Q: What does r2SCAN meta-GGA give for Ti on Hf's site next to a vacancy of Hf in HfSiO4 in I41/amd (remark: Ti_Hf–v_Hf(-4) may not be converged)?
A: The metastable (3-/4-) level relative to the valence band maximum is 1.21 eV.

Task: estimate the r2SCAN meta-GGA result for Sc$_{2}$AsS (10-14) in R-3m (top layer Sc$_{2}$AsS, then Sc$_{2}$AsS).
Answer: γ$_{surf}$ 0.66 J m⁻²

Task: estimate the r2SCAN+rVV10 with HSE06 band edges result for a neodymium substitutional on strontium in Sr$_{3}$AlAs$_{3}$ in Cmce (Wyckoff position 16g (0.18, 0.19, 0.87)) (remark: further charges may be stable).
Answer: N$_{unpaired}$ (excluding 4f, q = +1) 0.00 and N$_{unpaired}$ (excluding 4f, q = 0) 1

Q: What does r2SCAN meta-GGA give for the (100) surface of MgGa2O4 in P4122 (ending in half a plane of Ga2O4 over MgGa3O4)?
A: The γ$_{surf}$ is 1.72 J m⁻².

Task: estimate the r2SCAN meta-GGA result for a neutral Y vacancy in La3YO6 in R-3 (site 3a at 0 0 0, Y-rich).
Answer: unrelaxed defect formation energy 15.18 eV and change in total magnetization 1 μB

Task: estimate the r2SCAN meta-GGA result for NbMnP (001) in Pnma (top layer Nb, then P).
Answer: site-projected magnetic moment of the outermost Mn atoms 3.20 μB

Q: What does r2SCAN+rVV10 with HSE06 band edges give for a lithium substitutional on magnesium in MgCd$_{2}$ZnTe$_{4}$ in I-4?
A: The (0/-) level relative to the valence band maximum is 0.10 eV and the (0/-) level's depth below the conduction band minimum is 2.04 eV.

Task: estimate the HSE06 hybrid DFT result for ordered Hg$_{0.25}$Zn$_{0.75}$Se (110) in Pmn2$_{1}$ (top layer Se, then Zn and Se, from the bulk band edges).
Answer: electron affinity χ 4.37 eV

Q: What does HSE06 hybrid DFT give for a silicon substitutional on gallium in ordered Ga$_{0.5}$Al$_{1.5}$O$_{3}$ in P-1 (remark: further charges may be stable)?
A: The (+/0) level relative to the valence band maximum is 5.73 eV and the (+/0) level's depth below the conduction band minimum is 0.07 eV.

Q: What does r2SCAN+rVV10 give for TaS$_{2}$ (0001) in R-3m (top layer S, then Ta, S and S)?
A: The cleavage energy is 24.3 meV/Å^2 and the directionally averaged tensile surface stress is -0.1 N/m.

Task: estimate the HSE06 hybrid DFT result for the (100) surface of Ga4Sb3As in P-43m (ending in half a plane of Sb over 2 Ga, from the bulk band edges).
Answer: ionization potential (IP) 4.92 eV

Q: What does r2SCAN with HSE06 band edges give for a silicon-on-nitrogen antisite defect in wurtzite-derived BeSiN$_{2}$ (Wyckoff position 4a (0.08, 0.62, 0.37)) (remark: further charges may be stable)?
A: The ZPL energy for hole capture by the -1 charge state is 3.90 eV, the lattice relaxation energy for hole capture by the -1 charge state is 0.71 eV, the ⟨ħω⟩ (h⁺ capture, initial q = -1) is 104 meV, the lower bound on the electron–phonon coupling strength (Huang–Rhys S) for hole capture at defect charge -1 is 6.8, the classical nonradiative hole-trapping barrier (defect charge -1 before capture) is 3.56 eV and the emission maximum assuming radiative hole capture by a center of charge -1 is 3.19 eV.

Q: What does r2SCAN+rVV10 give for LiGa(NH$_{2}$)$_{4}$ in P2$_{1}$?
A: The monolayer thickness t (top to bottom atomic plane) is 4.74 Å, the d$_{interlayer}$ (bulk) is 5.57 Å and the shortest interlayer contact is 2.18 Å.

Task: estimate the HSE06 hybrid DFT result for cobalt in an interstitial position in monoclinic ZrO$_{2}$.
Answer: (3+/2+) level relative to the valence band maximum 1.13 eV, (3+/2+) level's depth below the conduction band minimum 4.13 eV, (2+/+) level relative to the valence band maximum 3.07 eV, (2+/+) level's depth below the conduction band minimum 2.19 eV, (+/0) level relative to the valence band maximum 4.41 eV and (+/0) level's depth below the conduction band minimum 0.84 eV

Q: What does r2SCAN meta-GGA give for La$_{3}$CoGaS$_{7}$ (10-10) in P6$_{3}$ (top layer a half-occupied layer of Co, then S, S, LaS, LaS, GaS, La, S, S, S, S, La, GaS, LaS, LaS, S, S and 2 Co, from the bulk band edges)?
A: The ionization potential (IP) is 5.44 eV.

Q: What does r2SCAN meta-GGA give for SrIr$_{2}$P$_{2}$ (0001) in P3$_{2}$21 (top layer a half-occupied layer of Ir, then P)?
A: The γ$_{surf}$ is 1.45 J m⁻².